Formula & Space group & Method & Mean nearest-neighbour (NN) distance of manganese for a coordination number of 8 [Å] \\
\hline
Mn3As2 & #12 & GGA-PBEsol & 2.504 \\